* amorphous In-Zn-O with In:Zn = 1:2, O atom (bonded to 4 In; 2.38 Å from the defect) at interstitial H (charge -1; as a hydroxyl; nearest metals In at 2.5 Å, In at 2.6 Å, In at 2.8 Å, In at 2.9 Å and In at 3.3 Å): LAK on r²SCAN geometries (remark: such values missed their lab check; a learned potential made the glass; metals trap two of the electrons, and in HSE06 such forms are almost never as stable as charge +1; includes a lasting rearrangement of the glass) ¹⁷O NMR quadrupolar coupling parameter C_Q 1.67 MHz
* amorphous In-Ga-Zn oxide (In:Ga:Zn = 5:1:6), O atom (bonded to 1 In and 3 Zn; 3.84 Å from the defect) at an O vacancy (charge 0; the missing O was bonded to 1 In, 1 Ga and 2 Zn; nearest metals Ga at 1.4 Å, Zn at 1.6 Å, Zn at 1.7 Å, In at 2.7 Å and Zn at 3.3 Å): LAK on r²SCAN geometries (remark: such values missed their lab check; a learned potential made the glass) ¹⁷O NMR quadrupolar coupling parameter C_Q 1.92 MHz
* adsorbate-free Co(0001), surface Co atom (bonded to 9 Co, and to Ti of the adsorbate; 0.1 Å below the adsorbate-free surface's top heavy atom; one of 2 alike) beside the adsorbed product of the step TiCl3* → TiCl2* + Cl* (earlier: TiCl4 dissociates at its bond to Cl), adsorbed at a surface density of 1.19 × 10¹⁴ per cm²: r²SCAN ΔSCF on r²SCAN+rVV10 geometries (remark: its lab check passed, but had no case like this; the product may have lower forms; about the mean of a spin-split line) cobalt 2p3/2 core-electron binding energy shift (ΔCEBE) from the same level in the substrate 0.09 eV, initial-state contribution to the substrate-referenced cobalt 2p3/2 binding-energy shift -0.09 eV, final-state component of the Co 2p3/2 CLS (referenced to the substrate line) 0.18 eV
* amorphous In-Ga oxide (In:Ga = 1:2), Ga atom (neighbours O at 1.85, 1.91, 1.99 and 2.07 Å; nearest metal Ga at 2.63 Å; 1.87 Å from the defect) with the most spin in its sphere at an O vacancy holding one H (charge 0; as H on metal; the missing O was bonded to 3 Ga; nearest metals Ga at 1.6 Å, Ga at 1.9 Å, Ga at 2.3 Å, In at 3.3 Å and In at 3.7 Å): HSE06 on r²SCAN geometries (remark: not checked against measurements; a learned potential made the glass; it may ionize in a larger cell; this method's Ga and In couplings were 30 to 70% too small in two measured radicals; the isotropic part lacks core polarization; this form is never the stable one in HSE06) ⁶⁹Ga isotropic hyperfine coupling constant 1879 MHz, ⁶⁹Ga hyperfine tensor principal component with the smallest absolute value 1822 MHz, ⁶⁹Ga hyperfine principal value (intermediate in magnitude) 1824 MHz, largest-magnitude principal value of the ⁶⁹Ga hyperfine tensor 1991 MHz
* α-cristobalite SiO2(101) slab bearing 4.9 single silanols (≡Si-OH) per square nanometer of surface, band of the bend of OH bonded to Si (mixed with the Si-O stretch of OH bonded to Si; motion of the slab's own bonds; the higher in wavenumber of 2 such; 2 modes per cell) at the reacting site after the step O-SiMe3* + MoO2Cl2 → O-MoO2Cl* + SiMe3Cl (earlier: SiMe3(NMe2) binds at O-H and loses NMe2 as HNMe2), 1.6 nm² per periodic cell: GGA-PBEsol (remark: not checked against measurements; the product may have lower forms; rough, from few k-points) infrared intensity per cell, sum of the two in-plane polarizations 150 km/mol
* parallel-plate capacitor of wurtzite-type Al0.67Sc0.33N(0001) with both Al(111) plates grounded, 8 cation planes thick, ordered alloy with zigzag chains of the rarer cation, fcc Al strained to fit the film, abrupt single-domain model, polarized from bottom to top, with one N vacancy in the layer of cation plane 3 from the bottom, one per 55 Å², neutral cell: LDA on r²SCAN+rVV10 geometries (remark: not checked against measurements; an electrode reconstructed) uncorrected vacancy formation energy referenced to N2 at 0 K 4.79 eV
* Si-H bond breaking of Si(GeH3)3-H, modeling SiGe, through acid hydrolysis with H3O⁺ in aqueous medium, adduct-free direct pathway, 1 M etchant, 3 added explicit waters: ωB97M-V/SMD//B3LYP-D4 (remark: this method missed its lab check; probably too high, as the hydronium must stay beside the bond) effective activation Gibbs energy at 25 °C (maximum rise above the lowest preceding minimum, reactants included) 141.1 kJ/mol, log10 of the per-bond transition state theory rate in s⁻¹ at 25 °C in 1 M etchant -11.9, decimal logarithm of the second-order Eyring rate coefficient per bond in dm³ mol⁻¹ s⁻¹ at 25 °C and infinite dilution -11.9
* amorphous Ga-Zn-O with Ga:Zn = 1:2, H atom (neighbours Zn at 1.69 Å (which has 3 O), Ga at 1.79 Å (4 O); nearest O at 2.46 and 2.51 Å) at interstitial H (charge -1; as H on metal; nearest metals Zn at 1.7 Å, Ga at 1.8 Å, Ga at 2.7 Å, Zn at 2.8 Å and Zn at 3.0 Å): r²SCAN (remark: such values missed their lab check, which had only other elements; a learned potential made the glass; usually not the lowest form at this charge; includes a lasting rearrangement of the glass) C_Q(²H) 0.062 MHz, quadrupolar asymmetry parameter ηQ 0.19
* pristine surface of amorphous Al2O3, surface O atom (bonded to H and 2 Al; donating an H bond to O; level with the adsorbate-free surface's top heavy atom) beside reacted acetic acid (split into C2H3O2 (on Al) and H (on O)), adsorbed at a surface density of 0.90 × 10¹⁴ per cm²: PBEsol ΔSCF on r²SCAN+rVV10 geometries (remark: one small patch, and a learned potential made the glass; other products may be lower) EB(O 1s) (adsorbate-free surface E_vac = 0, calibrated to one experimental line) 537.81 eV, oxygen 1s core-electron binding energy shift (ΔCEBE) from the same level in the substrate 0.92 eV
* amorphous In-Ga-Zn oxide (In:Ga:Zn = 2:1:3), In atom (with a share of the trapped electrons; neighbours O at 2.06, 2.19, 2.30 and 2.64 Å; nearest metal In at 2.73 Å; 1.56 Å from the defect) at an O vacancy with one H 2.2 Å away (charge -1; as H on metal; the missing O was bonded to 1 Ga and 2 Zn; the metals nearest to the vacant site are In at 1.6 Å, In at 1.8 Å, Ga at 2.5 Å, Zn at 2.6 Å and Zn at 3.2 Å): HSE06 on r²SCAN geometries (remark: such values missed their lab check, which had only other elements; a learned potential made the glass; the structure isn't a minimum in HSE06; metals trap two of the electrons, and in HSE06 such forms are almost never as stable as charge +1; includes a lasting rearrangement of the glass) ¹¹⁵In quadrupole coupling C_Q (eQV_zz/h) 349 MHz, quadrupolar asymmetry parameter ηQ 0.85
* tellurantimony (Sb2Te3), beryllium substituting for antimony: r²SCAN+rVV10 Bader charge on Be for defect charge state q = -1 1.54 e
* N2O* → NO* + N* on Ru(0001) precovered with 1.3 hfac nm⁻², 1.59 nm² cell, hfac: hexafluoroacetylacetonate: r²SCAN+rVV10//rev-vdW-DF2 (remark: the same calculation in rev-vdW-DF2 missed its lab check on clean surfaces' barriers) activation energy from the adsorbed reactant 0.14 eV, Ea of the reverse step, with the products adsorbed apart as the reference 2.51 eV, ETS relative to the gas-phase reactant -1.28 eV
* amorphous Ga-Zn-O with Ga:Zn = 1:1, O atom (neighbours Ga at 1.83 Å (which has 4 O), Zn at 1.94 Å (4 O), Zn at 2.01 Å (5 O); 1.5 Å from the defect) at an O vacancy (charge +2; the missing O was bonded to 4 Zn; nearest metals Zn at 1.8 Å, Zn at 2.1 Å, Zn at 2.4 Å, Zn at 2.5 Å and Ga at 3.0 Å), broadening of 1 eV, energy axis shifted so the ZnO peak matches experiment: LAK with a full core hole on r²SCAN geometries (remark: such values missed their lab check; a learned potential made the glass) leading-edge position of the O K-edge XAS at σ_abs = 0.25 Mb 531.75 eV, center of gravity of the O K-edge absorption from 528 to 548 eV 538.63 eV, oxygen K-edge absorption peak energy (1st of 4 peaks) 534.9 eV, O K-edge absorption peak energy (2nd of 4 peaks) 537.0 eV, oxygen K-edge NEXAFS peak position (3rd peak out of 4) 542.8 eV, 4th peak energy in O K-XANES (of 4 peaks) 545.7 eV
* amorphous phase of In-Ga-Zn-O with 2:3:1 cation stoichiometry, O atom (bonded to 2 Ga and 1 Zn; 3.57 Å from the defect) at interstitial H (charge +1; as a hydroxyl; nearest metals Zn at 2.3 Å, Zn at 2.4 Å, Ga at 2.4 Å, Ga at 2.5 Å and In at 3.0 Å): HSE06 on r²SCAN geometries (remark: such values missed their lab check; a learned potential made the glass; the sign means little, as η is near 1) ¹⁷O NMR quadrupolar coupling parameter C_Q -3.75 MHz
* a-InGaZnO4 with 6.9 surface OH sites per nm², band of the Ga-O stretch of OH bonded to Ga (the lower in wavenumber of 2 such; one mode per cell) at the reacting site after the step O-H* + AlMe3 → O-AlMe2* + CH4, 1.2 nm² per periodic cell: GGA-PBEsol (remark: such values missed their lab check in r2SCAN+rVV10; one small patch, and a learned potential made the glass; the product may have lower forms) band position (harmonic approximation) 592 cm⁻¹
* bare AlN (11-20) surface, neutral As atom on N's site, A_cell = 1.07 nm²: r²SCAN+rVV10 change in the cell's outward dipole (with As in the top atomic layer, from the slab with As in the fifth atomic layer) -0.16 e Å, change in the cell's outward dipole (with As in the second atomic layer, from the slab with As in the fifth atomic layer) 0.03 e Å, change in the cell's outward dipole (with As in the third atomic layer, from the slab with As in the fifth atomic layer) -0.06 e Å, change in the cell's outward dipole (with As in the fourth atomic layer, from the slab with As in the fifth atomic layer) 0.01 e Å
* inward hopping of N at the Mo (100) facet, 1.3 N atoms/nm², from the lowest-energy site within 2.15 Å below the surface to the lowest-energy site at a depth of 2.15–4.3 Å: r²SCAN+rVV10 + harmonic transition-state theory on rescaled rev-vdW-DF2 geometries and vibrations (remark: the same calculation in rev-vdW-DF2 missed its lab check; run without spin, though it may be magnetic) log₁₀ rate constant (s⁻¹) at 200 °C -3.6, log₁₀ rate constant (s⁻¹) at 300 °C -0.7, log₁₀ rate constant (s⁻¹) at 400 °C 1.3
* diamond-cubic Ge, oxygen–nitrogen defect pair (O_i–N_Ge), total magnetic moment 1 μB for q = 0 and 0 μB for q = -1: DD-r²SCAN trap level Et − Ev (0/−) 0.33 eV, trap depth Ec − Et (0/−) 0.38 eV
* clean GaN(10-10) slab, O atom (bonded to C) of intact adsorbed CoCp(CO)2, adsorbed at a surface density of 1.01 × 10¹⁴ per cm²: r²SCAN ΔSCF on r²SCAN+rVV10 geometries (remark: its lab check passed, but had no case like this) EB(O 1s) (adsorbate-free surface E_vac = 0, calibrated to one experimental line) 538.30 eV
* single Mn atom adsorbed on Cu(100) at a biaxial strain of −1.5%: RPBE (remark: not checked against measurements) lowest hopping diffusion barrier 0.390 eV
* initially bare tetragonal SrTiO3(001), SrO-ended, after replacing 7.4 O per nm² by S, 1.21 nm² cell: r²SCAN+rVV10 (remark: a rebuilt layer, which a real surface needn't reach) initial mean Bader charge on lifted surface Sr with 5 bonds to added S 1.61 e, mean Bader charge after the modification, lifted surface Sr bonded to 5 S of the added atoms 1.54 e
* amorphous In-Zn-O with In:Zn = 5:1, O atom (bonded to 3 In and 1 Zn; 3.74 Å from the defect) at interstitial H (charge -1; as H on metal; nearest metals In at 1.8 Å, Zn at 1.9 Å, In at 2.8 Å, Zn at 2.9 Å and In at 2.9 Å): LAK on r²SCAN geometries (remark: such values missed their lab check; a learned potential made the glass; usually not the lowest form at this charge) ¹⁷O NMR quadrupolar coupling parameter C_Q -1.61 MHz
* lone P ad-atom on Zn(0001): r²SCAN+rVV10 (remark: this method missed its lab check on barriers) lowest hopping diffusion barrier 0.287 eV
* HNMe2 adsorbed on zinc-blende ZnS(110), with one H2S for each top Zn, a third of them split into SH and H, coverage 0.82 per nm², intact: r²SCAN+rVV10 (remark: the surface is metastable, as it has a lower form; at best metastable, as a reacted form is lower in r2SCAN+rVV10) substrate deformation energy E_def,sub 0.02 eV, ΔE_def of the adsorbate 0.00 eV, adsorbate-slab interaction energy, excluding deformation energies -0.47 eV, nonlocal dispersion component of E_ads -0.22 eV
* the reaction AlH3(N(CH3)3)* → AlH3* + N(CH3)3* on Al-terminated RuAl(100) precovered with 1.9 chd per nm², 1.61 nm² cell, chd: 1,3-cyclohexadiene: harmonic transition-state theory on rev-vdW-DF2 (remark: this method missed its lab check on clean surfaces' barriers; only an estimate, as no saddle converged; may be too fast, as any rise to the separated fragments isn't counted) log10 of the forward rate coefficient in s⁻¹ at 200 °C 4.7, log10 of the forward rate coefficient in s⁻¹ at 300 °C 6.4, log10 of the forward rate coefficient in s⁻¹ at 400 °C 7.7, log10 of the probability of reaction per impinging gas molecule at 300 °C, provided the layer does not block it 0.0
* B-Ta2O5 (space group C2/c), Bi on Ta's site: r²SCAN (remark: this charge state isn't settled) Bader charge on Bi for defect charge state q = +2 2.66 e
* Mo(NH2)I4* dissociation to MoI4* + NH2* on β-Mo2N(001) (Mo/N termination): harmonic transition-state theory on r²SCAN+rVV10//rev-vdW-DF2 (remark: the same calculation in rev-vdW-DF2 missed its lab check on barriers; close to its periodic image, so may depend on the cell's size; only an estimate, as no saddle converged; a reactant or product has no intact minimum; further bonds break past the saddle) log10 of the forward rate coefficient in s⁻¹ at 200 °C 5.9, log10 of the forward rate coefficient in s⁻¹ at 300 °C 7.3, log10 of the forward rate coefficient in s⁻¹ at 400 °C 8.2
* single Ta adatom at a triangular-microfacet step edge (B step) on the (111) face of Ir: RPBE (remark: the same calculation in r2SCAN+rVV10 missed its lab check on metal adatoms) Ead at the lower side of the step edge (isolated-atom reference, negative = stable) -8.363 eV
* diamond cubic Si, platinum–nitrogen defect pair (Pt_Si–N_Si), minimum-energy configuration at every charge state: DD-r²SCAN lowest principal elastic dipole moment at charge +1 and EF = Ev (positive sign: defect expands the lattice) -24.4 eV, intermediate principal value of the elastic dipole tensor (positive = expansive) for charge state +1, Fermi level at the VBM -24.4 eV, largest eigenvalue of the defect force-dipole tensor at charge +1, with the Fermi level at the valence band edge (positive when the defect expands the lattice) -1.6 eV
* GaN/SiO2 heterostructure formed on the polar surfaces of GaN, N atom (bonded to 1 Si at 1.77 Å and 3 Ga at 1.98 to 2.04 Å; bonded to the added Si; 1.4 Å into the GaN from the interface at the Ga face (0001) of GaN) at a Ga dangling bond (backed by three N) with Si in place of the Ga (charge +1; spin moment 1 μB; 0.8 Å into the GaN from the interface at the Ga face (0001) of GaN) in a stack: r²SCAN ΔSCF on HSE06 geometries (remark: atoms' shifts narrowly missed their lab check; one small model of the interface; the mean of any spin-split line) ΔBE(N 1s) vs. the interior average of defect-free GaN 0.64 eV
* HI* → H* + I* on CH2CHCH2-precovered Rh(111) (3.0 CH2CHCH2/nm²), slab cell with a surface area of 1.01 nm²: harmonic transition-state theory on optB88-vdW//rev-vdW-DF2 (remark: the same calculation in rev-vdW-DF2 missed its lab check on clean surfaces' barriers; the saddle is mainly another motion than the bond's breaking) common logarithm of the rate constant of the back reaction in s⁻¹ per site, at 300 °C and unit coverages -4.2
* Si2N2O (space group #36), sinoite structure, axes c < b < a, shear on (001) along [110], other stresses relaxed: HSE06 on r²SCAN geometries (remark: on a coarse k-mesh that may miss the band edges) Eg at the highest stress reached with r2SCAN 5.39 eV